Computed values

At the DFT-PBEsol level, a neutral Rh vacancy in RhB (P63/mmc) (32-atom cell, B-rich) shows a formation enthalpy of 2.25 eV.